| Formula | Case | Method | Remark | lg(k$_{fwd}$/s⁻¹) at 200 °C | lg(k$_{fwd}$/s⁻¹) at 300 °C | lg(k$_{fwd}$/s⁻¹) at 400 °C |
|---|---|---|---|---|---|---|
| reaction Ru(cyclo[C(CHCH3)CHCHCHCH])(dmpd)* → Ru(dmpd)* + cyclo[C(CHCH3)CHCHCHCH]* on Ru(0001) | dmpd: 2,4-dimethylpentadienyl | harmonic transition-state theory on optB88-vdW//rev-vdW-DF2 | the same calculation in rev-vdW-DF2 missed its lab check on barriers; an adsorbate's ring lies on the surface, and has nearly left its metal | 6.5 | 7.7 | 8.5 |
| H$_{2}$* dissociation to 2 H* on acac/Rh(211) at 2.2 acac/nm² | 1.78 nm² cell, acac: acetylacetonate | harmonic transition-state theory on rev-vdW-DF2 | this method missed its lab check on clean surfaces' barriers; it may split as it lands | 13.0 | 13.1 | 13.1 |